Calculated properties

At the DFT-PBEsol level, CaCu2Al (space group R-3m) shows a C13 of 19.91 GPa, a C33 of 80.22 GPa, a C44 of 18.32 GPa, a Poisson's ratio (Voigt–Reuss–Hill average) of 0.262, a polycrystalline P-wave velocity of 5.001 km s⁻¹ and a vt (polycrystal) of 2.842 km s⁻¹.

According to DFT-PBEsol, Ni8Zn (space group I4/mmm) has a C13 of 177.7 GPa, a C33 of 294.5 GPa, a C44 of 137.4 GPa, a maximum local spin moment of 0.509 Bohr magnetons, a Poisson's ratio (Voigt–Reuss–Hill average) of 0.305 and a polycrystalline P-wave velocity of 6.092 km s⁻¹.

According to BEEF-vdW, As3Be4K (space group P4/mmm) has a C13 of 19.80 GPa, a C33 of 71.81 GPa, a C44 of 21.54 GPa, a Poisson's ratio (Voigt–Reuss–Hill average) of 0.241, a polycrystalline P-wave velocity of 4.970 km s⁻¹ and a vt (polycrystal) of 2.904 km s⁻¹.

According to BEEF-vdW, LiYbSe2 (space group R-3m) (on the lattice of LiYbS2) has a C13 of 52.04 GPa, a C33 of 124.5 GPa, a C44 of 44.13 GPa, a Poisson's ratio (Voigt–Reuss–Hill average) of 0.266, a polycrystalline P-wave velocity of 4.420 km s⁻¹ and a vt (polycrystal) of 2.496 km s⁻¹.

According to DFT (LDA), Co3Fe2MnNi2 (space group P-4m2) (remark: not the ground state; doubtful) has a C13 of 178.2 GPa, a C33 of 342.5 GPa, a C44 of 184.5 GPa, a maximum local spin moment of 2.115 Bohr magnetons, a magnetocrystalline anisotropy energy (positive for an easy axis) of 0.019 meV atom⁻¹ and a magneto-crystalline anisotropy energy (MAE) per volume (positive values favour an easy axis) of 0.299 MJ/m³.

At the DFT-PBEsol level, AlCuS2 (space group P42/m) (constrained to the CuAlSe2 lattice) shows a C13 of -0.34 GPa, a C33 of 61.87 GPa, a C44 of 3.20 GPa, a Poisson's ratio (Voigt–Reuss–Hill average) of 0.144, a polycrystalline P-wave velocity of 2.377 km s⁻¹ and a vt (polycrystal) of 1.534 km s⁻¹.

According to DFT-PBEsol, Hf2P2PdRu (space group P-4m2) has a C13 of 147.1 GPa, a C33 of 211.1 GPa, a C44 of 68.49 GPa, a Poisson's ratio (Voigt–Reuss–Hill average) of 0.360, a polycrystalline P-wave velocity of 4.913 km s⁻¹ and a vt (polycrystal) of 2.296 km s⁻¹.

According to rev-vdW-DF2, Al2Ca2S5 (space group P-3m1) has a C13 of 21.51 GPa, a C33 of 56.90 GPa, a C44 of 16.96 GPa and a Poisson's ratio (Voigt–Reuss–Hill average) of 0.275.

According to DFT-r2SCAN, O6ScTaZr (space group P-31c) has a C13 of 112.7 GPa, a C33 of 201.8 GPa, a C44 of 95.06 GPa, a Poisson's ratio (Voigt–Reuss–Hill average) of 0.282, a polycrystalline P-wave velocity of 6.941 km s⁻¹ and a vt (polycrystal) of 3.826 km s⁻¹.

According to DFT-r2SCAN, VRh (space group P4/mmm) has a C13 of 184.6 GPa, a C33 of 399.8 GPa, a C44 of 123.3 GPa, a Poisson's ratio (Voigt–Reuss–Hill average) of 0.325, a polycrystalline P-wave velocity of 6.375 km s⁻¹ and a vt (polycrystal) of 3.246 km s⁻¹.

At the rev-vdW-DF2 level, AlGaTe2 (space group P-6m2) shows a C13 of 9.42 GPa, a C33 of 27.31 GPa, a C44 of 9.26 GPa and a Poisson's ratio (Voigt–Reuss–Hill average) of 0.236.

According to DFT-PBEsol, Li (space group I4/mmm) has a C13 of 12.31 GPa, a C33 of 16.44 GPa, a C44 of 11.32 GPa, a Poisson's ratio (Voigt–Reuss–Hill average) of 0.318, a polycrystalline P-wave velocity of 6.104 km s⁻¹ and a vt (polycrystal) of 3.153 km s⁻¹. In experiments on Li (Im-3m), the Poisson's ratio is 0.362 and the longitudinal speed of sound is 6000 m/s, or 6 km/s. In experiments on Li (cubic, Im-3m), the transverse speed of sound is 2.706 km/s (0 K).

At the DFT-PBEsol level, ClHNa2 (space group P4/mmm) shows a C13 of 10.13 GPa, a C33 of 53.10 GPa, a C44 of 12.98 GPa, a Poisson's ratio (Voigt–Reuss–Hill average) of 0.231, a polycrystalline P-wave velocity of 5.094 km s⁻¹ and a vt (polycrystal) of 3.014 km s⁻¹.

According to DFT-PBEsol, KSbTe2 (space group R3m) has a C13 of 18.35 GPa, a C33 of 47.48 GPa, a C44 of 16.12 GPa, a Poisson's ratio (Voigt–Reuss–Hill average) of 0.274, a polycrystalline P-wave velocity of 3.139 km s⁻¹ and a vt (polycrystal) of 1.751 km s⁻¹.

At the DFT-r2SCAN level, Al2LiNaSe4 (space group I-42m) shows a C13 of 28.09 GPa, a C33 of 59.42 GPa, a C44 of 8.06 GPa and a Poisson's ratio (Voigt–Reuss–Hill average) of 0.362.

At the DFT-r2SCAN level, Co4Ga3Ge (space group R-3m) shows a C13 of 118.8 GPa, a C33 of 328.2 GPa, a C44 of 71.62 GPa, a maximum local spin moment of 0.740 Bohr magnetons, a Poisson's ratio (Voigt–Reuss–Hill average) of 0.312 and a polycrystalline P-wave velocity of 5.675 km s⁻¹.